Calculated properties

r2SCAN predicts that Sb interstitial in a-Ta39Al14N47 (relaxed from the largest voids, site-averaged) (remark: a learned potential made the glass) has a Bader charge of Sb (at the easiest hop's saddle) of -1.00 e, a Bader volume of Sb (at the easiest hop's saddle) of 27.0 Å³, a magnetic moment of Sb (at the easiest hop's saddle) of 0 μB and a distance from Sb to its nearest atom (at the easiest hop's saddle) of 2.59 Å.
r2SCAN on r2SCAN+rVV10 geometries predicts that a Sb atom (in C4H12N2Sb; bonded to 2 N, and to O of the surface) of the adsorbed product of the step O-H* + Sb(NMe2)3 → O-Sb(NMe2)2* + HNMe2 on (101) face of alpha-cristobalite SiO2 carrying 4.9 hydroxyls per square nanometre as single silanols (surface coverage 0.61 nm⁻²) (remark: the product may have lower forms) has a Bader charge of Sb (ground state) of 1.72 e.